Computed values

With DD-RSH-CAM, we obtain for a scandium-for-antimony substitution in orthorhombic Sb2Se3 (space group #62) (4c Wyckoff site, 5 Se neighbors, mean distance 2.84 Å) (remark: a charge may not be stable; a further charge may be stable) a highest stable defect charge state of 2 e and a minimum stable charge state of 0.00 e.